DFT results

vdW-DF3-opt1 run on ordered Zr0.5Ti0.5Se2 (space group P2/m, monoclinic), Rh atom occupying a Zr lattice site (Rh(Zr)), on 1 of 4 sublattice sites finished: ΔE_sub = 3.1 eV
vdW-DF-C09 run on Cu2YCa2 (space group P4/mbm, tetragonal), Mn atom occupying a Cu lattice site (Mn(Cu)), on 1 of 12 sublattice sites (remark: doubtful: it includes the strain energy of another functional's geometry) finished: ΔE_sub = 1.7 eV
PET-OMAD-S (machine-learned potential) run on Ruddlesden-Popper K3Zn2F7, Rb substitutional on K (12-fold site), 1-in-6 replacement finished: ΔE_sub = 0.1 eV
r2SCAN run on Hf5Si4 (space group P41212, tetragonal), Sn atom occupying a Si lattice site (Sn(Si)) (site 1 of 2), on 1 of 16 sublattice sites finished: ΔE_sub = 1.7 eV
PBEsol run on BaCa2Au2 (space group I4/mmm), Cd substituting for Au, 1 in 10 finished: ΔE_sub = 1.1 eV
r2SCAN+rVV10 run on IrNb (space group P4/mmm, tetragonal), Ni atom occupying a Nb lattice site (Ni(Nb)), on 1 of 16 sublattice sites (remark: doubtful) finished: ΔE_sub = 0.5 eV
HSE06 run on FeK2C4O4 (space group Fddd, orthorhombic), Co atom occupying a Fe lattice site (Co(Fe)), on 1 of 4 sublattice sites (remark: doubtful: it includes the strain energy of another functional's geometry) finished: ΔE_sub = 1.5 eV
r2SCAN+rVV10+SOC run on Pt2Ir3La (space group P6/mmm, hexagonal), K atom occupying a La lattice site (K(La)), on 1 of 6 sublattice sites (remark: doubtful) finished: ΔE_sub = 4.7 eV
MACE-MPA-0 (machine-learned potential) run on Al2NiPt3 (space group C2/m, monoclinic), Ag atom occupying a Pt lattice site (Ag(Pt)) (next to 6 Al, 2 Ni and 4 Pt), on 1 of 18 sublattice sites finished: ΔE_sub = 1.4 eV
HSE06 run on Al2Ta3C (space group P4132, cubic), Rh atom occupying an Al lattice site (Rh(Al)), on 1 of 8 sublattice sites (remark: doubtful: it includes the strain energy of another functional's geometry) finished: ΔE_sub = -1.4 eV
r2SCAN run on bismuth oxytelluride (space group I4/mmm, tetragonal), Si atom occupying a Te lattice site (Si(Te)), on 1 of 5 sublattice sites finished: ΔE_sub = 2.6 eV
SevenNet-0+D3(BJ) (machine-learned potential) run on CdO (space group R3m), N substituting for O (site 1 of 3), 1 in 12 finished: ΔE_sub = 4.3 eV
PBEsol run on AuAgF6 (space group P312), Cd substituting for Ag, 1 in 6 finished: ΔE_sub = -2.4 eV
PBEsol run on zinc-blende cadmium selenide, Ge atom occupying a Cd lattice site (Ge(Cd)), on 1 of 16 sublattice sites finished: ΔE_sub = 1.4 eV
PET-MAD-S 1.6 (machine-learned potential) run on CaB2H8 (space group P42/m, tetragonal), Sr atom occupying a Ca lattice site (Sr(Ca)), on 1 of 4 sublattice sites finished: ΔE_sub = -0.3 eV
r2SCAN run on PtCaSiGe2 (space group I4mm, tetragonal), Cd atom occupying a Ca lattice site (Cd(Ca)), on 1 of 5 sublattice sites finished: ΔE_sub = 3.3 eV
SevenNet-0 (machine-learned potential) run on La2BaO4 (space group Fd-3m, cubic), Rb atom occupying a Ba lattice site (Rb(Ba)), on 1 of 4 sublattice sites finished: ΔE_sub = 3.5 eV
HSE06 run on AgPt2Mo9 (space group P2/m, monoclinic), W atom occupying a Mo lattice site (W(Mo)) (site 2 of 4), on 1 of 18 sublattice sites finished: ΔE_sub = 0.1 eV
r2SCAN+SOC run on PtIrSi (space group F-43m, cubic), Bi atom occupying a Si lattice site (Bi(Si)), on 1 of 8 sublattice sites finished: ΔE_sub = 4.8 eV
HSE06+D3(BJ) run on VW3S7Se (space group P3m1, trigonal), Te atom occupying a Se lattice site (Te(Se)), on 1 of 4 sublattice sites (remark: doubtful: it includes the strain energy of another functional's geometry) finished: ΔE_sub = 1.0 eV
r2SCAN+rVV10 run on RhTe6I3 (space group R-3c, rhombohedral), Ir atom occupying a Rh lattice site (Ir(Rh)), on 1 of 4 sublattice sites finished: ΔE_sub = 0.3 eV
BEEF-vdW run on Al2Ga5As6Sb (space group R3m, rhombohedral), Sn atom occupying an Al lattice site (Sn(Al)) (next to 4 As), on 1 of 6 sublattice sites (remark: doubtful: it includes the strain energy of another functional's geometry) finished: ΔE_sub = 1.4 eV
PET-OMAD-S (machine-learned potential) run on Au5Pt5Ba2 (space group Pmmm, orthorhombic), Ca atom occupying a Ba lattice site (Ca(Ba)) (next to 6 Au and 12 Pt), on 1 of 4 sublattice sites finished: ΔE_sub = 0.0 eV
HSE06 run on Ir3Si (space group I4/mcm), Bi substituting for Si, 1 in 8 finished: ΔE_sub = 4.2 eV
LDA run on As2Se3 (space group C2/m), Ta substituting for As (6-fold site), 1 in 12 (remark: doubtful: it includes the strain energy of another functional's geometry) finished: ΔE_sub = -0.6 eV
r2SCAN+SOC run on TlSe-type In0.5Ga0.5Se, Cd atom occupying a Ga lattice site (Cd(Ga)), on 1 of 8 sublattice sites (remark: doubtful: it includes the strain energy of another functional's geometry) finished: ΔE_sub = 0.8 eV
PET-MAD-S 1.6 (machine-learned potential) run on In2Pt3 (space group P63/mmc, hexagonal), Be atom occupying a Pt lattice site (Be(Pt)), on 1 of 24 sublattice sites finished: ΔE_sub = 0.3 eV
MACE-MPA-0 (machine-learned potential) run on Hg2Zn2S3Te (space group Pm), Sb substituting for Te (next to 3 Hg and 1 Zn), 1 in 4 finished: ΔE_sub = 0.8 eV
PBEsol run on PdNF (space group P-1), O substituting for F, 1 in 12 finished: ΔE_sub = 1.7 eV
r2SCAN+D3(BJ)+SOC run on Al6CuPt (space group Pmmm, orthorhombic), Cd atom occupying an Al lattice site (Cd(Al)) (site 1 of 3), on 1 of 24 sublattice sites (remark: doubtful) finished: ΔE_sub = 0.8 eV
r2SCAN run on Fe11Si5 (space group Pm-3m, cubic), Ag atom occupying a Si lattice site (Ag(Si)) (site 1 of 3), on 1 of 10 sublattice sites (remark: doubtful: it includes the strain energy of another functional's geometry) finished: ΔE_sub = 2.7 eV
PBEsol run on SnIn2S (space group I-42d, tetragonal), As atom occupying a Sn lattice site (As(Sn)), on 1 of 8 sublattice sites finished: ΔE_sub = -0.1 eV